## Ir4WV3 in Imm2, No. 44
HISS results
remark: doubtful: it includes the strain energy of another functional's geometry
alloy formation enthalpy from the Cmmm parent compounds VIr and WIr: -0.533 meV atom⁻¹